According to RPBE//rev-vdW-DF2, Rh(C2H4)2(acac) adsorbed on Rh(211) precovered with 7.9 NH per nm² (1.78 nm² cell, acac: acetylacetonate) (remark: the same calculation in rev-vdW-DF2 missed its lab check on clean surfaces; it binds differently on the clean surface) has a change in adsorption energy relative to the clean surface (positive = weaker binding) of 0.53 eV.
According to DD-PBE0 on HSE06 geometries, the point defect Mn_Sn in rutile SnO2 (P4_2/mnm) (charge -1, spin 2, about C2h symmetry, nucleus: Mn with 6 O at 1.95 to 2.12 Å, part of the defect and with the most spin) (remark: not checked against measurements) has a nuclear quadrupole coupling constant of ⁵⁵Mn of 66.8 MHz.
At the rev-vdW-DF2 level, the band of the rock of CH2 bonded to two C (mixed with the rock of CH3 bonded to C; the higher in wavenumber of 2 such; one mode per cell) at the reacting site after the step Ru(EtCp)2 → C14H17Ru* + H* (Ru(EtCp)2 dissociates at a C-H bond of an ethyl's CH3) on bare Ir(111) (1.0 nm² cell) (remark: not checked against measurements; the product may have lower forms) shows an IR intensity per cell with the field normal to the surface of 0.0 km/mol.
According to r2SCAN+rVV10//rev-vdW-DF2, the fragmentation of surface-bound Si3H8 into SiH3SiH2 and SiH3 adsorbates on Si-terminated NiSi2(111) after preadsorption of 15.6 × 10¹⁴ Ni atoms/cm² (periodic surface cell of 1.15 square nanometres) (remark: the same calculation in rev-vdW-DF2 missed its lab check on clean surfaces' barriers; the barrier may be far too high, as the path may not begin at the reactant's lowest pose; the saddle is mainly another motion than the bond's breaking) has an activation energy of the reverse reaction from the separately adsorbed products of 2.05 eV and a TS energy vs. gas-phase reactant of -3.17 eV.
At the HISS level, the (Vac_N + Mn_Ga) complex in GaN (total magnetization (μB): 3 for q = +2, 4 for q = +1) (remark: a lower electronic state was found; such values missed their lab check) shows a Franck–Condon relaxation energy in charge state +2 after a vertical transition from charge state +1 of 0.70 eV, a S (q = +2, from the q = +1 geometry) of 16, an effective vibrational quantum ħΩ at charge +2 along the generalized coordinate Q between charge states +2 and +1 of 38 meV, a Franck–Condon relaxation energy in charge state +1 after a vertical transition from charge state +2 of 0.83 eV, a S (q = +1, from the q = +2 geometry) of 19 and an effective vibrational quantum ħΩ at charge +1 along the generalized coordinate Q between charge states +2 and +1 of 39 meV.
According to HISS, amorphous indium gallium zinc oxide (In:Ga:Zn = 3:1:1 in atomic ratio) with interstitial hydrogen (model 8 (168 atoms/cell), Fermi level at E_C, reservoir ½H2) (remark: a learned potential made the glass; not checked against measurements) has a most-stable-site formation energy (charge -1, only hydridic H counted at -1) of 0.53 eV.
At the PBEsol level, the band of the rock of CH3 bonded to N (the higher in wavenumber of 2 such; one mode per cell) at the reacting site after the step SiMe3(NMe2) → SiMe3* + NMe2* on InP(110), clean surface (slab model with a cell area of 1.5 nm²) (remark: not checked against measurements; the product may have lower forms) shows an IR intensity per cell with the field normal to the surface of 1.2 km/mol.
According to r2SCAN+rVV10, the band of the bend of OH bonded to Ga and In (the lower in wavenumber of 2 such; one mode per cell) at the reacting site after the step O-H* + Si(OEt)4 → O-Si(OEt)3* + EtOH on a-InGaZnO4 surface at a coverage of 6.9 OH/nm² (slab model with a cell area of 1.2 nm²) (remark: such values missed their lab check in r2SCAN+rVV10; one small patch, and a learned potential made the glass; the product may have lower forms; less sure, as it couples to atoms that were held) has a harmonic normal-mode frequency of 442 cm⁻¹ and a vibrational wavenumber in the harmonic approximation with hydrogen exchanged for deuterium of 344 cm⁻¹.
According to PBEsol ΔSCF on r2SCAN geometries, the (Re_Mo + C_S) complex in 2H-MoS2 (P6_3/mmc) (2H polytype, at the measured lattice, charge -1, atom: C with 1 Re at 1.97 Å and 2 Mo at 2.05 Å, part of the defect) (remark: such values missed their lab check) has a C 1s core-level shift with respect to C_S in the -2 charge state of 0.65 eV.
At the level of a mean-field microkinetic model on rev-vdW-DF2 (worse than guessing on published processes), the Mo(C6H6)2/N2H4 thermal ALD process for Mo on Mo(321) (doses: 10 Pa for 2 s then 100 Pa for 10 s, with 5 s purges) (remark: this model missed its lab check; every site acts as a step edge in the model; the precursor already loosens a ligand as it lands; the model has no sink for the precursor's carbon, so any that stays limits growth; saturation is unsure, as dense layers rebuild the surface; no growth of Mo, with solid C favoured; that may be false, as this functional puts deposition too far uphill) shows a net areal density of Mo atoms added per cycle at 300 °C of 0.0053 atoms/nm² and a net areal density of Mo atoms added per cycle at 400 °C of 0.10 atoms/nm².
At the rev-vdW-DF2//r2SCAN+rVV10 level, the etch step *OH + *OH → *O + H2O(g) (H2O forming from OH and a neighbouring OH; once the site has reacted with 2 HF) on (110)-oriented IrO2 with a clean surface (in-plane supercell area: 1.20 nm2) (remark: not checked against measurements; its electronic state is in doubt; other bonds change too; the initial surface may have a lower form) shows a reverse activation energy from the adsorbed products of 1.30 eV.
According to r2SCAN molecular dynamics, the recoil ejection of H2O from the surface of rearranged form of amorphous HfO2 with F, then modified (added HF: 1.7 per nm²) (kick along the outward normal to the group H2O as a whole, which has 1 O-Hf bond to the surface and whose O lies 0.58 Å below the highest atom, 1.19 nm² cell at 0 K, one trajectory after a recoil of 1.717 eV) (remark: may be off, as the trajectory didn't conserve energy well; a learned potential made the glass) has a magnetization integrated over the atomic spheres of the H2O at 13.3 fs of 0.00 Bohr magnetons, a magnetization integrated over the atomic spheres of the H2O at 28.3 fs of 0.00 Bohr magnetons, a magnetization integrated over the atomic spheres of the H2O at 47.8 fs of 0.00 Bohr magnetons and a magnetization integrated over the atomic spheres of the H2O at 71.8 fs of 0.00 Bohr magnetons.
At the HSE06 on r2SCAN geometries level, an extra W atom in porous organosilicate glass (SiCOH) with two methyl groups to three Si (mean over cells' lowest sites) (remark: not checked against measurements; the glass is a bond-switching model) shows an E(2+/+) - E_VBM of 1.96 eV and an E(+/0) - E_VBM of 3.37 eV.
According to r2SCAN, an In atom (neighbours O at 2.17, 2.18, 2.21, 2.21, 2.29 and 2.30 Å; nearest metal Zn at 3.02 Å; 7.31 Å from the defect) at an O vacancy holding one H (charge 0; as H on metal; the missing O was bonded to 3 In; nearest metals In at 2.1 Å, In at 2.2 Å, In at 2.3 Å, Ga at 3.0 Å and Zn at 3.4 Å) in amorphous In-Ga-Zn oxide (In:Ga:Zn = 4:2:3) (remark: a learned potential made the glass; it may ionize in a larger cell; this form is never the stable one in HSE06) has a s-like net spin within the atom's PAW radius of 0.004 electrons, an atomic p spin population (PAW sphere) of 0.001 electrons and a d-orbital spin population in the atom's PAW sphere of 0.000 electrons.
According to PBEsol on r2SCAN geometries, Rh_i diffusion in Nb2N (P-31m) (remark: not checked against measurements; a lower, disordered structure isn't counted) has a barrier to migration parallel to the (001) plane of 0.65 eV, a barrier to long-range 3D migration of 1.82 eV and a dissolution energy of Rh at the rate-limiting saddle point (reference: bulk rhodium) of 6.02 eV.
According to optB88-vdW//rev-vdW-DF2, adsorbed C2H5 on Al-terminated Ni2Al3(10-11) (remark: the same calculation in rev-vdW-DF2 missed its lab check) has an E_f (vs. CH4(g), H2(g)) of 0.40 eV.
According to HSE06 ΔSCF on r2SCAN+rVV10 geometries, an O atom (in a molecule with no bond to the surface; bonded to C and Si; one of 3 alike) of intact adsorbed (3-aminopropyl)triethoxysilane on β-Si3N4 (0001) with surface densities of 6.0 nm⁻² for NH2 and 6.0 nm⁻² for NH (areal coverage of 0.67 per square nanometer) (remark: not checked against measurements) has a core-level O 1s binding-energy shift (relative to O bonded to C and Si in gaseous APTES) of -0.62 eV.
According to harmonic transition-state theory on r2SCAN+rVV10//rev-vdW-DF2, the reaction Ni(CH2CHCH)(Cp)* → Ni(Cp)* + CH2CHCH* on Ni/Si-terminated NiSi(010) (axes b < a < c) (remark: the same calculation in rev-vdW-DF2 missed its lab check on barriers; an adsorbate's ring lies on the surface, and has nearly left its metal) has a log10(k_f/s⁻¹) at 200 °C of 5.8, a log10(k_f/s⁻¹) at 300 °C of 7.1 and a log10(k_f/s⁻¹) at 400 °C of 8.0.
At the PBEsol level, the band of the antisymmetric N-C stretch of CH3 bonded to N (mixed with the rock of CH3 bonded to N; the lower in wavenumber of 2 such; one mode per cell) at the reacting site after the step Hf(NMe2)4 → Hf(NMe2)3* + NMe2* on bare buckled-dimer Ge(100)-p(2×2) surface (slab model with a cell area of 1.3 nm²) (remark: not checked against measurements; another conformer than in r2SCAN+rVV10; the product may have lower forms) shows an IR intensity per cell with the field normal to the surface of 0.2 km/mol.
At the r2SCAN level, a freestanding 1.17 nm thick membrane with (001) surface orientation, made of TaAs (I4_1md) (8-atomic-layer slab, asymmetric termination, ordered F adsorption on the Ta-terminated top side at a coverage of 8.4 × 10¹⁴ atoms/cm²) (remark: not checked against measurements; for the clean film: magnetic here, unlike the bulk, perhaps spuriously) shows an E_ads per F atom (vs. ½ F2, negative = exothermic, ZPE excluded) of -5.05 eV.
At the r2SCAN level, an O atom (bonded to 1 In and 2 Ga; 2.83 Å from the defect) at an O vacancy (charge +2; the missing O was bonded to 2 In and 2 Ga; nearest metals In at 2.0 Å, Ga at 2.3 Å, Ga at 2.4 Å, In at 2.5 Å and In at 3.5 Å) in amorphous indium gallium oxide with an atomic In:Ga ratio of 1:2 (remark: not checked against measurements; a learned potential made the glass; without the cell's charged background, about 0.2 eV higher per unit of positive charge; with the core hole its sign may differ) shows an initial-state O 1s core-level shift (CLS) from the mean O binding energy in the defect-free film of 0.33 eV and a change in the atom's initial-state O 1s binding energy on introducing the defect of 0.01 eV.
According to ωB97M-V/C-PCM//B3LYP-D4, water-induced Si–O bond scission in aqueous SiF3-OSiH3 (a molecular model of SiO2) (no further explicit solvent waters, etchant at 1 M, associative pathway) (remark: this method missed its lab check) has a ΔG_PC relative to isolated reactants (T = 25 °C) of 20.7 kJ mol⁻¹.
According to HSE06 on r2SCAN geometries, heavily silicon-doped InN (P63mc, 6.25% of the indium replaced, 2.0×10²¹ dopant atoms/cm³) (regularly spaced neutral dopants, constrained to the pristine r2SCAN cell, no SO coupling) (remark: this method missed its lab check) has a calculated ΔE_g on doping (host-like band edges) of -0.228 eV.
According to r2SCAN+rVV10//rev-vdW-DF2, the reaction Ru(acac)2(CO)2(g) + 2 BH3(g) → Ru(s) + 2 BH2OC(CH3)(CHC(CH3)(O))(g) + 1/3 CHCCHCO(g) + 2/3 HCHO(g) + 1/2 O2(g) (acac: acetylacetonate) (remark: this method missed its lab check, putting depositions too far uphill) has an electronic energy of reaction of -0.30 eV, a Gibbs free energy of reaction at 200 °C and 1 bar partial pressure of each gas of -0.56 eV, a Gibbs free energy of reaction at 300 °C and 1 bar partial pressure of each gas of -0.64 eV and a Gibbs free energy of reaction at 400 °C and 1 bar partial pressure of each gas of -0.71 eV.